Computed values

BiBaBO4 [P-1], neutral B vacancy defect, 28-site supercell, all Δμ = 0 relative to the elemental phases; DFT-LDA (remark: doubtful: it includes the strain energy of another functional's geometry); defect formation energy: 9.72 eV